Compound, Symmetry, Case, Method, Remark, Result
HfZr3O8, P-4m2, -1.6% biaxial strain in the (001) plane, SevenNet-0 (machine-learned potential), -, strain energy 9.492 meV per atom; mean biaxial stress (tension positive) -8.251 GPa
ordered Ge0.1Si0.9, I-4m2, +1.6% uniaxial deformation along [100], SevenNet-l3i5 (machine-learned potential), -, "strain energy 2.030 meV per atom; uniaxial stress (+ tensile, − compressive) 1.963 GPa"
SbScSeTe2, R3m, "(0001) biaxial strain, ε = -1%", LDA, -, strain energy 1.649 meV per atom; mean biaxial stress (tension positive) -0.958 GPa
BiSbTe2, P3m1, "(0001) biaxial strain, ε = -1.2%", PBE+D3, -, strain energy 2.200 meV per atom; mean biaxial stress (tension positive) -0.887 GPa
ordered AlP0.2As0.8, R3m, "(0001) biaxial strain, ε = +2%", GFN1-xTB (tight binding), -, strain energy 6.961 meV per atom; mean biaxial stress (tension positive) 2.504 GPa
anti-K2NiF4-type Ca4OSb2, -, "(001) in-plane biaxial strain of -3%, no out-of-plane cell relaxation", r2SCAN, -, strain energy 22.53 meV per atom; mean biaxial stress (tension positive) -4.918 GPa
LiBiO3, R-3c, "-3% biaxial strain in the (0001) plane, other dimensions held", PBEsol, -, strain energy 22.26 meV per atom; mean biaxial stress (tension positive) -10.10 GPa
Hf2Li6O7, C2/c, +1.2% uniaxial deformation along [100], SevenNet-0+D3(BJ) (machine-learned potential), -, "strain energy 0.838 meV per atom; uniaxial stress (+ tensile, − compressive) 2.188 GPa"
As2Ge2Te5, P-3m1, +0.5% uniaxial deformation along [11-20], rev-vdW-DF2, -, "strain energy 0.140 meV per atom; uniaxial stress (+ tensile, − compressive) 0.327 GPa"
zinc-blende GaN, F-43m, +1.6% biaxial strain in the (001) plane, MACE-MPA-0 (machine-learned potential), -, strain energy 3.953 meV per atom; mean biaxial stress (tension positive) 3.382 GPa
tiemannite (HgSe), -, "(111) biaxial strain, ε = -1.2%", PET-MAD-S 1.6 (machine-learned potential), -, strain energy 1.927 meV per atom; mean biaxial stress (tension positive) -0.854 GPa
Cu5NiSn2, Pmm2, +2.4% uniaxial strain along [001], LDA, doubtful, strain energy 1.792 meV per atom
Ta2WMo3C6, Cm, +3% uniaxial strain along [001], PET-OMat-S (machine-learned potential), -, "strain energy 9.137 meV per atom; uniaxial stress (+ tensile, − compressive) 8.729 GPa"
ordered Sr0.5Ca0.5TiO3, I-42m, "(001) biaxial strain, ε = +1.6%", PBEsol, -, strain energy 5.275 meV per atom; mean biaxial stress (tension positive) 4.842 GPa
S2Se2TaW, P3m1, "uniaxial ε_[1-100] = +2.4%, ε_⊥ = 0", PBE+D3(BJ), -, "strain energy 6.357 meV per atom; uniaxial stress (+ tensile, − compressive) 4.471 GPa"
BiCl4Na, -, "isolated sheet, both in-plane lattice constants changed by +1%", PBEsol+D3, -, strain energy 0.070 meV per atom; average in-plane stress (tensile positive) 0.183 N/m
GdVO4, I41/amd, "+2% biaxial strain in the (001) plane, other dimensions held", SevenNet-0 (machine-learned potential), -, strain energy 8.168 meV per atom; mean biaxial stress (tension positive) 4.311 GPa
wurtzite InN, -, "(10-10) biaxial strain, ε = +1.5%", PBEsol, -, strain energy 4.461 meV per atom; mean biaxial stress (tension positive) 3.213 GPa
FeIn2S4, Fd-3m, "+3.6% uniaxial strain along [001], other dimensions held", PET-OMat-S (machine-learned potential), -, "strain energy 7.839 meV per atom; uniaxial stress (+ tensile, − compressive) 3.056 GPa"
Al2C2Ca3Hf3, P-4m2, -0.5% uniaxial deformation along [110], MACE-MPA-0 (machine-learned potential), -, "strain energy 0.251 meV per atom; uniaxial stress (+ tensile, − compressive) -0.793 GPa"
MgZnGe2O6, R3, -0.8% uniaxial strain along [0001], PBEsol, -, "strain energy 0.581 meV per atom; uniaxial stress (+ tensile, − compressive) -2.015 GPa"
PtPd2, I4/mmm, -1% uniaxial strain along [100], EAM (force field), -, "strain energy 0.910 meV per atom; uniaxial stress (+ tensile, − compressive) -2.021 GPa"
Cd2PI, P3m1, -0.8% biaxial strain in the (0001) plane, LDA, -, strain energy 1.289 meV per atom; mean biaxial stress (tension positive) -0.863 GPa
ordered InP0.375As0.625, Pm, "(001) biaxial strain, ε = -2%", PET-OMat-S+D3(BJ) (machine-learned potential), -, strain energy 8.331 meV per atom; mean biaxial stress (tension positive) -2.501 GPa
Si7Ge, P-43m, -1.2% biaxial strain in the (001) plane, PBEsol, -, strain energy 3.068 meV per atom; mean biaxial stress (tension positive) -2.031 GPa
WMoC2, Pmm2, "+1.6% uniaxial strain along [010], other dimensions held", SevenNet-0 (machine-learned potential), -, "strain energy 3.999 meV per atom; uniaxial stress (+ tensile, − compressive) 7.438 GPa"
AsCa3Sb, Pm-3m, -1.2% uniaxial deformation along [110], PET-OMat-S (machine-learned potential), -, "strain energy 0.636 meV per atom; uniaxial stress (+ tensile, − compressive) -0.519 GPa"
Ge4HfN8Si, C2/m, -0.75% uniaxial deformation along [001], PET-OMat-S (machine-learned potential), -, "strain energy 0.687 meV per atom; uniaxial stress (+ tensile, − compressive) -2.835 GPa"
monoclinic LaTaO4, P21/c, "+1.5% uniaxial strain along [100], other dimensions held", PBEsol, -, "strain energy 1.401 meV per atom; uniaxial stress (+ tensile, − compressive) 2.604 GPa"
AsTa, I41md, "(001) biaxial strain, ε = +0.8%", PET-OMat-S (machine-learned potential), -, strain energy 2.322 meV per atom; mean biaxial stress (tension positive) 2.554 GPa
ordered Cd0.5Hg0.5Se, P3m1, +1.2% uniaxial deformation along [1-100], optB88-vdW, -, "strain energy 0.410 meV per atom; uniaxial stress (+ tensile, − compressive) 0.378 GPa"
ordered In0.5Ga0.5N, P3m1, "(10-10) biaxial strain, ε = +2%", GFN1-xTB (tight binding), -, strain energy 5.698 meV per atom; mean biaxial stress (tension positive) 3.047 GPa